Calculated properties

Formula; Case; Method; Remark; Result; experimental value
junction between GaN and Al0.25Ga0.75N on a (0001) ZnO substrate; -; HSE06 with spin–orbit coupling; -; "barrier height for electrons going from GaN to Al0.25Ga0.75N 0.270 eV; calculated energy gap of GaN 3.036 eV; calculated energy gap of Al0.25Ga0.75N 3.445 eV"; the interface of GaN with Al0.25Ga0.75N: conduction band offset 0.36 eV (in size)
interface between GaYO3 and 4H-SiC; -; r2SCAN with hybrid band edges; a learned potential made the glass; barrier height for holes going from 4H-SiC to GaYO3 2.525 eV; -
crystalline MoWN2/ZrO2 interface; -; r2SCAN; "a learned potential made the glass; this method failed its lab check"; EWF 3.993 eV; -
FeNi3(100) on MoP(10-10); -; r2SCAN+rVV10; -; "ideal work of separation 4.27 J/m2; smallest cross-interface atomic separation 2.10 angstrom; contact potential difference (CPD) -0.68 eV"; -
LaSn3/InGaAs2(001) Schottky junction; -; r2SCAN with HSE06 band edges; this method failed its lab check; "Schottky barrier Φn -0.45 eV; Schottky barrier Φp 0.97 eV"; -
film of monoclinic Ga2O3(100) on MgO(100); -; r2SCAN+rVV10; this method missed its lab check; "barrier height for holes going from Ga2O3 to MgO -0.53 eV; barrier height for electrons going from MgO to Ga2O3 -3.34 eV"; -
monolayer PtTe2 stacked on monolayer PtSeTe; -; r2SCAN+rVV10; -; "interlayer binding energy per unit area 14.28 meV/Å^2; vertical distance between the layers 3.775 angstrom; interfacial dipole 0.034 eV"; -
Bi substituting for Ge or Si at the NiSi0.5Ge0.5(10-1)/Si0.5Ge0.5(111) interface; sheet concentration of 1.88×10¹⁴ atoms/cm²; r2SCAN; "an idealized interface; this method failed its lab check"; "n-type Schottky barrier ΦBn 0.30 eV; hole Schottky barrier height 0.30 eV"; -
Au2Bi on ZnO(000-1); -; r2SCAN; -; interfacial energy 0.79 J/m2; -
TaIr3/6H-SiC(0001) Schottky junction; -; r2SCAN with HSE06 band edges; this method failed its lab check; "Schottky barrier Φn 1.75 eV; Schottky barrier Φp 1.15 eV"; -
MgAu(100) on TiS3(001); -; r2SCAN+rVV10; -; "smallest cross-interface atomic separation 2.42 angstrom; interfacial dipole -1.72 eV"; -
Al0.25Ga0.75N/GaN(0001) heterostructure with an interfacial N atom replaced by P; sheet concentration of 2.85×10¹⁴ atoms/cm²; r2SCAN; -; "interfacial segregation energy relative to bulk GaN -0.02 eV; interfacial segregation energy relative to bulk Al0.25Ga0.75N -0.35 eV; partition energy E_part (in Al0.25Ga0.75N − in GaN) 0.33 eV; change in the band offsets of Al0.25Ga0.75N relative to GaN -0.19 eV"; -